Simulation summary

Cu2BeGeS4 in I-4, tetragonal, neutral sulfur vacancy (VS), S-rich by r²SCAN → E_form 2.43 eV
Fe7Ti3O15 in P-1, triclinic, neutral titanium vacancy (VTi), Ti-rich by r²SCAN+U → E_form 6.54 eV
AgCd2GaSe2S2 in Cm, monoclinic, neutral silver vacancy (VAg), Ag-rich by r²SCAN+rVV10 → E_form 0.82 eV
HfTa3N6 in P21/m, monoclinic, neutral nitrogen vacancy (VN), N-rich by r²SCAN → E_form 2.81 eV
eta-trimanganese dinitride in I4/mmm, tetragonal, neutral nitrogen vacancy (VN), N-rich by r²SCAN → E_form 1.62 eV
Cu2HgSiSe3S in Cm, monoclinic, neutral copper vacancy (VCu), Cu-rich by r²SCAN → E_form 0.22 eV
ScHf2N3 in P-3m1, neutral N vacancy, N-rich by r²SCAN → E_form 3.66 eV
Sc5Ir3 in P63/mcm, hexagonal, neutral iridium vacancy (VIr), Ir-rich by r²SCAN → E_form 2.51 eV
KCu2VSe4 in Ama2, orthorhombic, neutral copper vacancy (Vac_{Cu}), Cu-rich by r²SCAN → E_form 1.11 eV
Ta5Al3C in P63/mcm, neutral Al vacancy, Al-rich by r²SCAN → E_form 2.62 eV
NaMnVO4 in Pnma, orthorhombic, neutral vanadium vacancy (Vac_{V}), V-rich by r²SCAN+U → E_form 8.85 eV
Ag2HgSe2 in P21/c, neutral Ag vacancy, Ag-rich by r²SCAN → E_form 0.91 eV
walstromite (BaCa2Si3O9), neutral calcium vacancy (VCa), Ca-rich by r²SCAN → E_form 10.88 eV
ordered Mg0.8Zn0.2S in I-4, tetragonal, neutral sulfur vacancy (VS), S-rich by r²SCAN → E_form 4.52 eV
Mg4SiS6 in Cc, monoclinic, neutral sulfur vacancy (VS), S-rich by r²SCAN → E_form 2.87 eV
γ′-Fe3PtN, neutral nitrogen vacancy (VN), N-rich by r²SCAN → E_form 0.70 eV
lithium zirconium nitride in P-3m1, trigonal, neutral nitrogen vacancy (VN), N-rich by r²SCAN+rVV10 → E_form 4.57 eV
RuIr3O8 in Immm, neutral O vacancy, O-rich by r²SCAN → E_form 3.71 eV
thallous molybdate in C2, monoclinic, neutral oxygen vacancy (VO), O-rich by r²SCAN+rVV10 → E_form 4.68 eV
BaMnGaF7 in C2/c, monoclinic, neutral manganese vacancy (VMn), Mn-rich by r²SCAN+U → E_form 5.23 eV
Bi3O2S3 in I4/mmm, tetragonal, neutral sulfur vacancy (VS), S-rich by r²SCAN+D4 → E_form 0.71 eV
SbAsSe3 in Pnma, neutral Se vacancy, Se-rich by r²SCAN+rVV10 → E_form 1.38 eV
Mg2GeSiN4 in Pc, monoclinic, neutral nitrogen vacancy (VN), N-rich by r²SCAN → E_form 4.48 eV
BaGa2As2O7 in R32, rhombohedral, neutral oxygen vacancy (VO), O-rich by HSE → E_form 3.13 eV
Zn2SiSe4 in I-4, tetragonal, neutral zinc vacancy (VZn), Zn-rich by r²SCAN+rVV10 → E_form 3.01 eV
ScMnGe in P-62m, neutral Mn vacancy, Mn-rich by r²SCAN → E_form 0.99 eV
ilmenite-type zinc metatitanate in R-3, rhombohedral, neutral zinc vacancy (VZn), Zn-rich by r²SCAN → E_form 6.34 eV
Ca5Al2Si3O14 in C2/c, monoclinic, neutral oxygen vacancy (VO), O-rich by r²SCAN → E_form 5.81 eV
Na2Pb2S3 in C2/m, neutral Pb vacancy, Pb-rich by r²SCAN+rVV10 → E_form 2.84 eV
Mn7Si3O14 in P21, neutral O vacancy, O-rich by r²SCAN → E_form 3.17 eV
Mo3Zn2N in P4132, cubic, neutral nitrogen vacancy (VN), N-rich by r²SCAN → E_form 1.61 eV
NbIrSi in Pnma, orthorhombic, neutral niobium vacancy (VNb), Nb-rich by r²SCAN → E_form 3.38 eV